DFT results

monoclinic La2TeI4 in P21/m
functional: r2SCAN+D4
formation energy per atom: -1.8 eV per atom

triclinic lithium manganese fluoride (Li2MnF5) in P-1
functional: r2SCAN+rVV10
formation energy per atom: -3.0 eV per atom

tetragonal zirconium vanadium germanide (ZrVGe) in I4/mmm
functional: r2SCAN
formation energy per atom: -0.7 eV per atom

cubic Ca-Pt-Sn compound Ca2PtSn in F-43m
functional: PBE
formation energy per atom: -0.6 eV per atom

orthorhombic cobalt vanadium oxide (CoVO4) in Cmcm
functional: r2SCAN+U+rVV10
formation energy per atom: -1.8 eV per atom

kotoite-type nickel orthoborate
functional: r2SCAN+U
formation energy per atom: -1.9 eV per atom

orthorhombic vanadium dioxide in Imma
functional: r2SCAN+U
formation energy per atom: -2.4 eV per atom
measured: VO2 (P21/c): formation enthalpy = -713 kJ/mol (298 K)

orthorhombic lithium chromium oxide (Li2CrO3) in Immm
functional: r2SCAN+U
formation energy per atom: -2.2 eV per atom

CaMg2TeO6 in R3
functional: r2SCAN
formation energy per atom: -2.4 eV per atom

monoclinic FeK2SiO4 in Pc
functional: r2SCAN
formation energy per atom: -2.2 eV per atom

triclinic FeOCl·H2O in P-1
functional: r2SCAN+rVV10
formation energy per atom: -1.2 eV per atom

orthorhombic Ag2TeS in Pca21
functional: PBE
formation energy per atom: 0.0 eV per atom

perovskite GaLuO3
functional: r2SCAN
formation energy per atom: -3.0 eV per atom

tetragonal beryllium indium telluride (BeIn2Te4) in I-42m
functional: PBE
formation energy per atom: -0.2 eV per atom

monoclinic nickel oxide (Ni4O5) in C2/m
functional: PBE+U
formation energy per atom: -0.9 eV per atom

L-antimony(III) oxyfluoride in Pnma
functional: PBE
formation energy per atom: -1.8 eV per atom

Rb3MoI3Br3 in P63
functional: r2SCAN+rVV10
formation energy per atom: -1.3 eV per atom

orthorhombic sodium perrhenate in Cmcm
functional: r2SCAN
formation energy per atom: -2.0 eV per atom
measured: NaReO4 (I41/a): formation enthalpy = -1.803 eV/atom (298 K)

tetragonal strontium palladium arsenide (SrPd2As2) in I4/mmm
functional: r2SCAN
formation energy per atom: -0.8 eV per atom

tetragonal lithium manganese nitride (Li2MnN2) in P-4m2
functional: r2SCAN
formation energy per atom: -0.4 eV per atom

rhombohedral calcium titanium fluoride (Ca5Ti3F16) in R-3m
functional: r2SCAN
formation energy per atom: -3.8 eV per atom

tetragonal potassium telluride (K4Te3) in P4/mmm
functional: r2SCAN+rVV10
formation energy per atom: -1.0 eV per atom

ZrAsS in P4/nmm
functional: r2SCAN
formation energy per atom: -1.3 eV per atom

orthorhombic scandium rhenium osmium silicide (ScRe3OsSi2) in Amm2
functional: r2SCAN
formation energy per atom: -0.5 eV per atom